First-principles data

Compound & System & Theory & Remark & Fermi level, counted upwards from the conduction band minimum, at which the ion takes two electrons and parts into a neutral O vacancy and a distant ion (charge +1) [eV] \\
\hline
single F-for-O substitution in a low-density model of amorphous InGaZnO$_{4}$ at 4.75 g/cm³ & on O site, pre-defect bond distances to Ga/In/In = 1.82/2.15/2.16 Å & DD-PBE0 & a learned potential made the glass; not checked against measurements; one site in one model & -0.43 \\